Computed values

ScHfTaO6 (P42nm) by r²SCAN -> m<sub>h</sub> (∥ ab) 1.9 m0, hole effective mass along c 2.3 m0
BaSr5Te6 (C2/m) by r2SCAN+rVV10 -> hole effective mass along b 0.66 m0, effective mass of holes at an angle of 5° to [101] 0.67 m0, effective mass of holes at an angle of 5° to [10−1] 0.68 m0
(CH<sub>3</sub>NH<sub>3</sub>)<sub>2</sub>AgRuCl<sub>6</sub> (P-1) by r2SCAN+rVV10 -> m<sub>h</sub> at 16° to [100] 6.0 m0, m<sub>h</sub> at 18° to the (001) plane normal 8.4 m0, m<sub>h</sub>* (11° from b) 11 m0
KCdGeAs2 (#2) by r2SCAN+rVV10 -> m<sub>h</sub> at 11° to the (001) plane normal 0.37 m0, m<sub>h</sub>* (3° from b) 1.7 m0, m<sub>h</sub> at 2° to the (100) plane normal 36 m0
CaMnO$_7$P$_2$ (P-1, #2) by r2SCAN+U -> effective mass of holes at an angle of 10° to [11−1] 26 m0, effective mass of holes at an angle of 26° to [1−11] 43 m0
KNaScF5 (C2/c) by r²SCAN -> hole effective mass along b 9.2 m0, m<sub>h</sub> at 6° to [100] 21 m0
CsGdCdSe<sub>3</sub> (Cmcm) by r2SCAN+rVV10 -> a-axis hole mass m<sub>h</sub>,a 0.42 m0, hole effective mass along c 2.1 m0, hole effective mass along b 3.1 m0
Na<sub>4</sub>In<sub>3</sub>GaS<sub>8</sub> (R-3m) by r²SCAN -> m<sub>h</sub> (∥ ab) 0.62 m0, hole effective mass along c 8.2 m0
KHC<sub>4</sub>O<sub>4</sub>Cl<sub>2</sub> (P1) by r²SCAN -> m<sub>h</sub>* (2° from b) 2.0 m0, m<sub>h</sub> at 2° to [100] 6.6 m0
CaU<sub>2</sub>O<sub>7</sub> (R-3m) by r²SCAN -> m<sub>h</sub> (∥ ab) 1.8 m0, hole effective mass along c 13 m0
FeNbO4 (Pna21) by r2SCAN+U -> hole effective mass along b 1.3 m0, hole effective mass along c 1.6 m0, a-axis hole mass m<sub>h</sub>,a 5.4 m0
LiSrAlF<sub>6</sub> (lithium strontium hexafluoroaluminate) (P-31c) by r²SCAN -> m<sub>h</sub> (∥ ab) 26 m0, hole effective mass along c 16 m0
Cs<sub>3</sub>Sb<sub>2</sub>Br<sub>9</sub> (caesium antimony bromide) (P-3m1) by r2SCAN+rVV10 -> m<sub>h</sub> (∥ ab) 2.1 m0, hole effective mass along c 0.42 m0
RhAsP (P21/c) by r²SCAN -> hole effective mass along b 0.23 m0, effective mass of holes at an angle of 11° to [10−1] 0.25 m0, effective mass of holes at an angle of 12° to [101] 0.67 m0
Li2ZrTiRh2Sn2 (P-4m2) by r²SCAN -> m<sub>h</sub> (∥ ab) 0.88 m0, hole effective mass along c 1.8 m0
KLiYF<sub>5</sub> (potassium lithium yttrium fluoride) (P2<sub>1</sub>/c) by r²SCAN -> hole effective mass along [10−1] 2.1 m0, hole effective mass along [101] 40 m0